{"compound": "CuGaTeS", "space_group": "Cc", "system": "N replacing S (N(S))", "method": "r2SCAN with HSE06 band edges", "transition level above valence band (0/-1) [eV]": 0.04, "transition level below conduction band (0/-1) [eV]": 1.59}
{"compound": "GaAlO3", "space_group": "R32", "system": "Mg replacing Ga (Mg(Ga))", "method": "r2SCAN with HSE06 band edges", "remark": "further charges may be stable", "unpaired electrons (charge 0)": 1, "unpaired electrons (charge -1)": 0.00}
{"compound": "CaLa2Cu2O6", "space_group": "I4/mmm", "system": "neutral O vacancy, site 8g at 0 0.5 0.08, O-rich", "method": "DFT (r2SCAN)", "unrelaxed formation energy [eV]": 3.59, "change of net moment [μB]": 0.0}
{"compound": "Na3SbO3", "space_group": "I-43m", "system": "Te on Sb's site", "method": "r2SCAN with HSE06 band edges", "zero phonon line (hole capture at charge 0) [eV]": 2.71, "relaxation energy (hole capture at charge 0) [eV]": 0.83, "mean phonon energy (hole capture at charge 0) [meV]": 55, "lower bound on the Huang Rhys factor (hole capture at charge 0)": 15.1, "classical barrier to nonradiative capture (hole capture at charge 0) [eV]": 1.07, "emission peak if radiative (hole capture at charge 0) [eV]": 1.88}